First-principles data

Al3 Ti5 Zr4 [P-6m2]
functional: r2SCAN
magnetic moment: 0.00 Bohr magnetons per atom